First-principles data

## Pt2LuSi (Pnma, orthorhombic)
r2SCAN meta-GGA results
volume: 16.8 Å³ per atom

## Na2ZnC2O6 (R-3, rhombohedral)
r2SCAN meta-GGA results
lattice thermal conductivity in its best direction at 300 K by the Boltzmann equation in r2SCAN: 2.73 W/(m K)
free path beyond which half of the heat is carried at 300 K by the Boltzmann equation in r2SCAN: 8.2 nm
mean lattice thermal conductivity with one isotope of each element at 300 K by the Boltzmann equation in r2SCAN: 2.65 W/(m K)